First-principles data

Crystal & Case & Theory & Remark & Result \\
\hline
(Ca, Hf)-codoped w-AlN with Ca on 16.7% and Hf on 16.7% of cation sites & stress-free, one quasi-random Al32Ca8Hf8N48 cell, single domain & r2SCAN+rVV10 & not checked against measurements & elastic constant C11 274 GPa; elastic constant C12 132 GPa; elastic constant C13 116 GPa; elastic constant C33 224 GPa; elastic constant C44 83 GPa \\
polar orthorhombic (Pca21) ZrO2 & (011) film at -2% biaxial strain, single domain, axis 1 the long one and 3 along the polarization as counted from fluorite & LDA & not checked against measurements & elastic constant C11 448 GPa; elastic constant C22 425 GPa; elastic constant C33 381 GPa; elastic constant C23 147 GPa; elastic constant C13 150 GPa; elastic constant C12 196 GPa \\
wurtzite AlN with Sc on 25% of the cation sites & (0001) film at 0% biaxial strain, one quasi-random Al36Sc12N48 cell, single domain & r2SCAN+rVV10 & not checked against measurements & elastic constant C11 333 GPa; elastic constant C12 150 GPa; elastic constant C13 130 GPa; elastic constant C33 248 GPa; elastic constant C44 107 GPa \\
Ti-substituted Pca2₁ Hf₀.₅Zr₀.₅O₂, 6.25% of cation sites & (001) film at -1% biaxial strain, one quasi-random Hf15Zr15Ti2O64 cell, single domain, axis 1 the long one and 3 along the polarization as counted from fluorite & r2SCAN+rVV10 & not checked against measurements & elastic constant C11 413 GPa; elastic constant C22 403 GPa; elastic constant C33 401 GPa; elastic constant C23 136 GPa; elastic constant C13 119 GPa; elastic constant C12 168 GPa \\
polar orthorhombic (Pca21) ZrO2 with La on 6.25% of the cation sites and Nb on 6.25% of the cation sites & stress-free, one quasi-random Zr28La2Nb2O64 cell, single domain, axis 1 the long one and 3 along the polarization as counted from fluorite & HSE06 & not checked against measurements & elastic constant C11 292 GPa; elastic constant C22 379 GPa; elastic constant C33 372 GPa; elastic constant C23 127 GPa; elastic constant C13 86 GPa; elastic constant C12 113 GPa \\
w-Al₀.₇₅Sc₀.₂₅N with Be at 18.8% of the metal sites and charge-balancing vacancies at 6.25% of the N sites & stress-free, one quasi-random Al27Sc12Be9N45 cell, single domain & PBEsol & not checked against measurements & elastic constant C11 249 GPa; elastic constant C12 129 GPa; elastic constant C13 117 GPa; elastic constant C33 157 GPa; elastic constant C44 95 GPa \\
Ge-doped polar orthorhombic (Pca2_1) Hf₀.₅Zr₀.₅O₂ with Ge on 3.12% of the cation sites and uncompensated vacancies on 3.12% of the O sites & stress-free, one quasi-random Zr16Hf15GeO62 cell, single domain, axis 1 the long one and 3 along the polarization as counted from fluorite & PBEsol & not checked against measurements & elastic constant C11 348 GPa; elastic constant C22 349 GPa; elastic constant C33 338 GPa; elastic constant C23 117 GPa; elastic constant C13 107 GPa; elastic constant C12 138 GPa \\
La-substituted wurtzite Al₀.₇₅Sc₀.₂₅N (16.7% cation-site substitution) & (0001) film at -1% biaxial strain, one quasi-random Al28Sc12La8N48 cell, single domain & r2SCAN & not checked against measurements & elastic constant C11 223 GPa; elastic constant C12 131 GPa; elastic constant C13 114 GPa; elastic constant C33 230 GPa; elastic constant C44 61 GPa \\
polar orthorhombic (Pca21) HfO2 with Ti on 6.25% of the cation sites & (001) film at -3% biaxial strain, one quasi-random Hf30Ti2O64 cell, single domain, axis 1 the long one and 3 along the polarization as counted from fluorite & LDA & not checked against measurements & elastic constant C11 519 GPa; elastic constant C22 423 GPa; elastic constant C33 453 GPa; elastic constant C23 174 GPa; elastic constant C13 169 GPa; elastic constant C12 241 GPa \\
wurtzite Al0.67Sc0.33N with Ga on 33.3% of the cation sites & stress-free, one quasi-random Sc16Al16Ga16N48 cell, single domain & r2SCAN & not checked against measurements & elastic constant C11 298 GPa; elastic constant C12 143 GPa; elastic constant C13 126 GPa; elastic constant C33 228 GPa; elastic constant C44 89 GPa \\
(Be, Si)-codoped w-AlN with Be on 8.33% and Si on 8.33% of cation sites & stress-free, one quasi-random Al40Be4Si4N48 cell, single domain & r2SCAN & not checked against measurements & elastic constant C11 410 GPa; elastic constant C12 136 GPa; elastic constant C13 104 GPa; elastic constant C33 377 GPa; elastic constant C44 125 GPa \\
(Be, Sn)-codoped w-GaN with Be on 25% and Sn on 25% of cation sites & stress-free, one quasi-random Ga24Be12Sn12N48 cell, single domain & HSE06 & not checked against measurements & elastic constant C11 313 GPa; elastic constant C12 110 GPa; elastic constant C13 98 GPa; elastic constant C33 334 GPa; elastic constant C44 91 GPa \\
(Mg, Nb)-codoped w-GaN with Mg on 25% and Nb on 12.5% of cation sites & stress-free, one quasi-random Ga30Mg12Nb6N48 cell, single domain & LDA & not checked against measurements & elastic constant C11 282 GPa; elastic constant C12 127 GPa; elastic constant C13 106 GPa; elastic constant C33 257 GPa; elastic constant C44 72 GPa \\
Cr-substituted wurtzite AlN (16.7% cation-site substitution) & stress-free, one quasi-random Al40Cr8N48 cell, single domain & HSE06 & not checked against measurements & elastic constant C11 303 GPa; elastic constant C12 215 GPa; elastic constant C13 133 GPa; elastic constant C33 276 GPa; elastic constant C44 112 GPa \\
(Be, Ti)-codoped w-GaN with Be on 16.7% and Ti on 16.7% of cation sites & stress-free, one quasi-random Ga32Be8Ti8N48 cell, single domain & LDA & not checked against measurements & elastic constant C11 331 GPa; elastic constant C12 140 GPa; elastic constant C13 118 GPa; elastic constant C33 314 GPa; elastic constant C44 88 GPa \\
Pca2₁ Hf₀.₅Zr₀.₅O₂ with 18.8% Yb on cation sites, compensated by vacancies on 4.69% of O sites & stress-free, one quasi-random Hf13Zr13Yb6O61 cell, single domain, axis 1 the long one and 3 along the polarization as counted from fluorite & r2SCAN & not checked against measurements; the polar phase is strongly distorted & elastic constant C11 346 GPa; elastic constant C22 384 GPa; elastic constant C33 386 GPa; elastic constant C23 132 GPa; elastic constant C13 112 GPa; elastic constant C12 133 GPa \\
Pca2₁ ZrO₂ with 6.25% Al on cation sites, compensated by vacancies on 1.56% of O sites & (111) film at -1% biaxial strain, one quasi-random Zr30Al2O63 cell, single domain, axis 1 the long one and 3 along the polarization as counted from fluorite & LDA & not checked against measurements & elastic constant C11 365 GPa; elastic constant C22 396 GPa; elastic constant C33 385 GPa; elastic constant C23 131 GPa; elastic constant C13 138 GPa; elastic constant C12 159 GPa \\
wurtzite ZnO with Li on 4.17% of the cation sites and Sc on 4.17% of the cation sites & stress-free, one quasi-random Zn44Li2Sc2O48 cell, single domain & r2SCAN & not checked against measurements & elastic constant C11 199 GPa; elastic constant C12 121 GPa; elastic constant C13 107 GPa; elastic constant C33 199 GPa; elastic constant C44 38 GPa \\
Hf₀.₅Zr₀.₅O₂ with tungsten on 12.5% of its cation sites and charge-compensating vacancies on 6.25% of its cation sites, in the polar orthorhombic Pca2_1 phase & stress-free, one quasi-random Zr14Hf12W4O64 cell, single domain, axis 1 the long one and 3 along the polarization as counted from fluorite & LDA & not checked against measurements & elastic constant C11 183 GPa; elastic constant C22 307 GPa; elastic constant C33 274 GPa; elastic constant C23 105 GPa; elastic constant C13 36 GPa; elastic constant C12 100 GPa \\
ZrO₂:(La,Cl) in the polar Pca2₁ phase, 3.12% cation-site La and 1.56% anion-site Cl & stress-free, one quasi-random Zr31LaO63Cl cell, single domain, axis 1 the long one and 3 along the polarization as counted from fluorite & r2SCAN+rVV10 & not checked against measurements & elastic constant C11 351 GPa; elastic constant C22 364 GPa; elastic constant C33 356 GPa; elastic constant C23 121 GPa; elastic constant C13 100 GPa; elastic constant C12 139 GPa \\
polar orthorhombic (Pca21) ZrO2 with Ti on 12.5% of the cation sites & (001) film at +2% biaxial strain, one quasi-random Zr28Ti4O64 cell, single domain, axis 1 the long one and 3 along the polarization as counted from fluorite & LDA & not checked against measurements & elastic constant C11 228 GPa; elastic constant C22 348 GPa; elastic constant C33 340 GPa; elastic constant C23 107 GPa; elastic constant C13 68 GPa; elastic constant C12 65 GPa \\
wz-GaN & (0001) film at -1% biaxial strain, single domain & r2SCAN & not checked against measurements & elastic constant C11 379 GPa; elastic constant C12 148 GPa; elastic constant C13 99 GPa; elastic constant C33 421 GPa; elastic constant C44 96 GPa \\
Ce-substituted Pca2₁ Hf₀.₅Zr₀.₅O₂, 25% of cation sites & stress-free, one quasi-random Hf12Zr12Ce8O64 cell, single domain, axis 1 the long one and 3 along the polarization as counted from fluorite & PBEsol & not checked against measurements & elastic constant C11 320 GPa; elastic constant C22 378 GPa; elastic constant C33 377 GPa; elastic constant C23 146 GPa; elastic constant C13 124 GPa; elastic constant C12 140 GPa \\
wurtzite AlN with Ca on 12.5% of the cation sites and Ti on 12.5% of the cation sites & stress-free, one quasi-random Al36Ca6Ti6N48 cell, single domain & r2SCAN+rVV10 & not checked against measurements & elastic constant C11 310 GPa; elastic constant C12 141 GPa; elastic constant C13 116 GPa; elastic constant C33 266 GPa; elastic constant C44 95 GPa \\
(Ca, Hf)-codoped w-AlN with Ca on 16.7% and Hf on 16.7% of cation sites & (0001) film at -3% biaxial strain, one quasi-random Al32Ca8Hf8N48 cell, single domain & r2SCAN+rVV10 & not checked against measurements & elastic constant C11 291 GPa; elastic constant C12 145 GPa; elastic constant C13 125 GPa; elastic constant C33 289 GPa; elastic constant C44 62 GPa \\
polar Pca2₁ orthorhombic Hf₀.₂₅Zr₀.₇₅O₂ & stress-free, one quasi-random Zr24Hf8O64 cell, single domain, axis 1 the long one and 3 along the polarization as counted from fluorite & LDA & not checked against measurements & elastic constant C11 412 GPa; elastic constant C22 401 GPa; elastic constant C33 381 GPa; elastic constant C23 135 GPa; elastic constant C13 131 GPa; elastic constant C12 169 GPa \\
Pca2₁ ZrO₂ with 3.12% Ba on cation sites, compensated by vacancies on 1.56% of O sites & (111) film at +2% biaxial strain, one quasi-random Zr31BaO63 cell, single domain, axis 1 the long one and 3 along the polarization as counted from fluorite & LDA & not checked against measurements & elastic constant C11 327 GPa; elastic constant C22 348 GPa; elastic constant C33 349 GPa; elastic constant C23 113 GPa; elastic constant C13 100 GPa; elastic constant C12 124 GPa \\
polar Pca2₁ HfO₂ with cation-site fractions of 6.25% Y and 6.25% Nb & (001) film at -2% biaxial strain, one quasi-random Hf28Y2Nb2O64 cell, single domain, axis 1 the long one and 3 along the polarization as counted from fluorite & r2SCAN & not checked against measurements & elastic constant C11 453 GPa; elastic constant C22 418 GPa; elastic constant C33 428 GPa; elastic constant C23 153 GPa; elastic constant C13 139 GPa; elastic constant C12 194 GPa \\
(Mg, Ti)-codoped w-GaN with Mg on 16.7% and Ti on 16.7% of cation sites & (0001) film at 0% biaxial strain, one quasi-random Ga32Mg8Ti8N48 cell, single domain & PBEsol & not checked against measurements & elastic constant C11 286 GPa; elastic constant C12 127 GPa; elastic constant C13 106 GPa; elastic constant C33 274 GPa; elastic constant C44 75 GPa \\
polar Pca2₁ orthorhombic HfO₂ & (111) film at +1% biaxial strain, single domain, axis 1 the long one and 3 along the polarization as counted from fluorite & PBEsol & not checked against measurements & elastic constant C11 363 GPa; elastic constant C22 392 GPa; elastic constant C33 385 GPa; elastic constant C23 125 GPa; elastic constant C13 105 GPa; elastic constant C12 137 GPa \\
wurtzite GaN with As on 8.33% of the anion sites & stress-free, Ga48N44As4 cell, single domain & LDA & not checked against measurements & elastic constant C11 328 GPa; elastic constant C12 124 GPa; elastic constant C13 90 GPa; elastic constant C33 371 GPa; elastic constant C44 86 GPa \\
wz-AlN with Sc on 33.3% of all cation sites, ordered into alternate cation layers along c & stress-free, Al32Sc16N48 cell, single domain & r2SCAN & - & elastic constant C11 310 GPa; elastic constant C12 133 GPa; elastic constant C13 129 GPa; elastic constant C33 242 GPa; elastic constant C44 90 GPa \\